Formula, Symmetry, Functional, Result
ZrV4W, F-43m, DFT-r2SCAN, average Bader volume of Zr 14.0 Å^3; average Bader volume of V 13.4 Å^3; average Bader volume of W 23.6 Å^3
La2MnAgN, P4/mmm, r2SCAN+SOC, MCA constant -0.43 MJ/m³; MAE -0.29 meV per magnetic atom
Rb3MnCr2Cl9, P-3m1, r2SCAN+U+rVV10, net magnetization 0.9 Bohr magnetons per atom
Ti2Rh5Pt, Pbam, DFT-r2SCAN, interband ε2 at 3 eV 29; interband ε2 at 5 eV 6.3
KSrPuCl6, P-31c, r2SCAN+rVV10, distance between the nearest plutonium and chlorine atoms 2.73 Å; distance between the nearest strontium and chlorine atoms 2.88 Å; distance between the nearest potassium and chlorine atoms 3.11 Å
Zn(O2)F2, P2/c, r2SCAN+rVV10, "m*_DOS,h 29 m_0; Nv at room temperature 3.8e+21 cm^-3; separation of the two highest valence bands in the VBM spin channel 0.00 eV"
MnRhZn2, I4/mmm, DFT-r2SCAN, magnetic moment at the Mn site 3.95 Bohr magnetons; magnetic moment at the Rh site 0.37 Bohr magnetons; magnetic moment at the Zn site -0.04 Bohr magnetons
HfPdCu2, Pmmn, DFT-r2SCAN, atomic volume 15 Å³/atom